Computed values

stishovite (SiO2), Al(Si) defect, 1-in-16 replacement by PBE → substitutional energy 0.7 eV
rhombohedral Al-Ir compound AlIr in R-3m, Va(Al)^0 defect, supercell of 32 atoms by r2SCAN → mean outward relaxation of the nearest neighbours around the defect -0.025 Å, maximum displacement of a host atom from its unrelaxed position 0.076 Å
trigonal InAlPAs in P3m1 by PBE → theoretical E_gap 0.7 eV
PtIn2, (111) film, about 15 Å thick, with Ga for the outermost In by PBE → workfunction 4.3 eV